DFT results

Ag2CuIn (P4/mmm); GGA-PBEsol; formation energy: 0.01 eV per atom
Zr2PdSi2 (Immm, orthorhombic); LDA; density of states within about 0.2 eV of the Fermi level: 0.651 states/eV per atom
MoPtAl2 (P4/mmm, tetragonal), -3% biaxial strain in the (001) plane; r²SCAN; lowest optical phonon at the zone centre (negative if imaginary): 114.7 cm⁻¹
In2GaAlSb4 (P-4m2, tetragonal); r²SCAN; lattice constant a: 4.496 Å; lattice constant c: 12.68 Å; density: 5.267 g/cm³; mean distance to the nearest neighbour: 2.720 Å
CuPt-ordered InAlP2 (R3m), at 6 GPa; PBEsol+D3(BJ); volume: 21.1 Å³ per atom
CaThF6 (Fm-3m, cubic); r2SCAN+D3(BJ); electron effective mass: 0.66 electron masses
TaVMoP3 (Cm); MS-PBEl (remark: doubtful: it includes the strain energy of another functional's geometry); formation energy: -0.73 eV per atom
Zr2NbTiSi4 (Pm, monoclinic); HSE; density of states within about 0.2 eV of the Fermi level: 0.376 states/eV per atom
Mn2C (I4/mcm), on the lattice of Mn2B; PET-OMat-S (machine-learned potential) (remark: without LO-TO splitting); highest zone-center phonon: 414 cm⁻¹
AlHf4N4 (I4/m), on the lattice of ScHf4N4; PET-OMat-S (machine-learned potential); lowest optical phonon at the zone centre (negative if imaginary): 77.56 cm⁻¹
rock-salt cadmium sulphide, +0.5% biaxial strain in the (110) plane; GGA-PBEsol; energy relative to the unstrained cell: 0.292 meV/atom; mean in-plane stress, positive in tension: 0.690 GPa
Nb6V4CrFe (C2/m); HSE; density of states within about 0.4 eV of the Fermi level: 0.818 states/eV per atom; highest zone-centre vibration of the computed cell: 283.3 cm⁻¹